DFT results

Within PBE, orthorhombic ZrTaSiPb in Pmmm (at 12 GPa) is found to have a lattice parameter a of 3.774 Å, a b-axis length of 4.794 Å, a lattice constant c of 8.150 Å, a mass density of 11.43 g/cm³, an average nearest-neighbor distance of 2.764 Å and a mean bond length between the Pb site and its 12 nearest neighbours of 2.991 Å.
monoclinic In$_{3}$Cu$_{5}$O$_{4}$ in C2/m was studied in PBE, where its lattice parameter a equals 10.59 Å, its b-axis length equals 6.028 Å, its lattice constant c equals 7.890 Å, its mass density equals 5.707 g/cm³, its average nearest-neighbor distance equals 2.011 Å and its interaxial angle β in the conventional cell equals 122.9 deg.
Within PBEsol, trigonal Zn$_{4}$S$_{3}$Se in P3m1 (at 3 GPa) is found to have a lattice parameter a of 3.788 Å, a lattice constant c of 12.43 Å, a mass density of 4.696 g/cm³ and an average nearest-neighbor distance of 2.307 Å.
Within PBEsol, tetragonal ReMoO$_{6}$ in P4/mmm (at 2.5 GPa) is found to have a lattice parameter a of 3.763 Å, a lattice constant c of 7.536 Å, a mass density of 5.884 g/cm³, an average nearest-neighbor distance of 1.873 Å and a mean bond length between the Re site and its 6 nearest neighbours of 1.874 Å.
Within PBEsol, monoclinic PtNi$_{6}$ in C2/m (spins ferromagnetic) is found to have a lattice parameter a of 10.74 Å, a b-axis length of 2.554 Å, a lattice constant c of 6.112 Å, a mass density of 11.63 g/cm³, an average nearest-neighbor distance of 2.448 Å and an interaxial angle β in the conventional cell of 111.2 deg.
Within PBEsol, AgCuAl3 in P2/m (+0.5% uniaxial strain along [100]) is found to have a lattice parameter a of 5.309 Å, a b-axis length of 4.100 Å, a lattice constant c of 7.499 Å, a mass density of 5.177 g/cm³, an average nearest-neighbor distance of 2.539 Å and a shortest Al–neighbor distance in the first coordination shell of 2.506 Å.
Within PBEsol, rhombohedral InAlO$_{3}$ in R32 is found to have a lattice parameter a of 5.184 Å, a lattice constant c of 13.59 Å, a mass density of 5.977 g/cm³, an average nearest-neighbor distance of 1.972 Å, a shortest In–neighbor distance in the first coordination shell of 2.072 Å and a maximum first-shell bond length around indium of 2.278 Å.
Cs3RbF4 in Cmmm (-0.75% uniaxial strain along [100]) was studied in PBE, where its lattice parameter a equals 8.473 Å, its b-axis length equals 12.08 Å, its lattice constant c equals 4.278 Å, its mass density equals 4.249 g/cm³, its average nearest-neighbor distance equals 2.984 Å and its shortest Rb–neighbor distance in the first coordination shell equals 2.957 Å.
Within rev-vdW-DF2, trigonal K$_{4}$Ga$_{4}$SSe$_{7}$ in P3m1 (at 2 GPa) is found to have a lattice parameter a of 3.831 Å, a lattice constant c of 34.78 Å, a mass density of 3.831 g/cm³ and an average nearest-neighbor distance of 2.749 Å.
NbV4Si3 in I4/mcm (+1.2% biaxial strain in the (001) plane) was studied in r2SCAN, where its lattice parameter a equals 9.611 Å, its lattice constant c equals 4.785 Å, its mass density equals 5.724 g/cm³, its average nearest-neighbor distance equals 2.470 Å, its shortest V–neighbor distance in the first coordination shell equals 2.496 Å and its maximum first-shell bond length around vanadium equals 3.147 Å.
trigonal Cd$_{4}$SSe$_{2}$Te in P3m1 was studied in r2SCAN, where its lattice parameter a equals 4.373 Å, its lattice constant c equals 14.26 Å, its mass density equals 5.395 g/cm³, its average nearest-neighbor distance equals 2.642 Å, its shortest Te–neighbor distance in the first coordination shell equals 2.773 Å and its maximum first-shell bond length around tellurium equals 2.836 Å.
Within PBE, monoclinic Mg$_{2}$CdZnO$_{4}$ in Pm is found to have a lattice parameter a of 5.399 Å, a b-axis length of 3.360 Å, a lattice constant c of 5.893 Å, a mass density of 4.511 g/cm³, an average nearest-neighbor distance of 2.019 Å and an interaxial angle β in the conventional cell of 90.35 deg.
InSn in P63/mmc (-1% biaxial strain in the (11-20) plane) was studied in PBEsol, where its lattice parameter a equals 4.382 Å, its lattice constant c equals 6.655 Å, its mass density equals 6.920 g/cm³, its average nearest-neighbor distance equals 3.041 Å, its shortest Sn–neighbor distance in the first coordination shell equals 3.041 Å and its maximum first-shell bond length around tin equals 3.042 Å.
orthorhombic Ba$_{3}$SrV$_{4}$O$_{12}$ in Pmmm was studied in PBE+U, where its lattice parameter a equals 3.943 Å, its b-axis length equals 5.640 Å and its lattice constant c equals 11.25 Å.
Within PBEsol, tetragonal RbKMg$_{2}$F$_{6}$ in P4/mmm (-2.4% biaxial strain in the (001) plane) is found to have a lattice parameter a of 3.924 Å, a lattice constant c of 8.173 Å, a mass density of 3.790 g/cm³, an average nearest-neighbor distance of 2.141 Å, a shortest K–neighbor distance in the first coordination shell of 2.774 Å and a maximum first-shell bond length around potassium of 2.801 Å.
Within PBE, B2AsSb in P3m1 is found to have a lattice parameter a of 3.552 Å, a lattice constant c of 5.880 Å, a mass density of 5.641 g/cm³, an average nearest-neighbor distance of 2.137 Å, a shortest As–neighbor distance in the first coordination shell of 2.090 Å and a maximum first-shell bond length around arsenic of 2.159 Å.
Ta4AlSiC2 in Pm (at 20 GPa) was studied in PBEsol, where its lattice parameter a equals 4.642 Å, its b-axis length equals 2.994 Å, its lattice constant c equals 7.370 Å, its mass density equals 13.15 g/cm³, its average nearest-neighbor distance equals 2.168 Å and its average distance from the Ta site to its first coordination shell equals 2.176 Å.
rhombohedral In$_{2}$TeSe in R3m was studied in PBE+D3(BJ), where its lattice parameter a equals 4.171 Å, its lattice constant c equals 25.30 Å, its mass density equals 5.701 g/cm³ and its average nearest-neighbor distance equals 2.747 Å.
Within PBEsol, orthorhombic Ta$_{2}$CS in Amm2 (+2.4% biaxial strain in the (001) plane) is found to have a lattice parameter a of 6.276 Å, a b-axis length of 9.670 Å, a lattice constant c of 5.738 Å, a mass density of 11.62 g/cm³, an average nearest-neighbor distance of 2.175 Å and a shortest C–neighbor distance in the first coordination shell of 1.994 Å.
Within PBE+U, monoclinic Cs$_{4}$K$_{2}$Co$_{2}$O$_{5}$ in C2/m is found to have a lattice parameter a of 7.182 Å, a b-axis length of 12.17 Å, a lattice constant c of 7.130 Å and an interaxial angle β in the conventional cell of 93.80 deg.
monoclinic Pt$_{2}$SSe$_{3}$ in Pm was studied in PBE+D3(BJ), where its lattice parameter a equals 4.780 Å, its b-axis length equals 3.723 Å, its lattice constant c equals 6.448 Å, its mass density equals 9.538 g/cm³ and its average nearest-neighbor distance equals 2.468 Å.
AgLaF4 in P-6m2 was studied in PBEsol, where its lattice parameter a equals 4.074 Å, its lattice constant c equals 5.401 Å, its mass density equals 6.903 g/cm³ and its average nearest-neighbor distance equals 2.376 Å.
Within PBEsol, cubic CaCoO$_{3}$ in Pm$\bar{3}$m is found to have a lattice parameter a of 3.704 Å, a mass density of 4.804 g/cm³ and an average nearest-neighbor distance of 2.005 Å. In experiments on CaCoO3 (Pm-3m), a = 3.734 Å (cubic perovskite).
Within PBE+D3(BJ), alpha-mercuric iodide in P4$_{2}$/nmc (-1.2% biaxial strain in the (001) plane) is found to have a lattice parameter a of 4.358 Å, a lattice constant c of 12.55 Å, a mass density of 6.330 g/cm³, an average nearest-neighbor distance of 2.830 Å, a shortest I–neighbor distance in the first coordination shell of 2.830 Å and a maximum first-shell bond length around iodine of 2.830 Å. Experiment gives unstrained HgI2 (P42/nmc) a = 4.36, c = 12.34 Å. Experiment gives unstrained HgI2 (α (red, tetragonal), P42/nmc) a density of 6.3 g/cm³.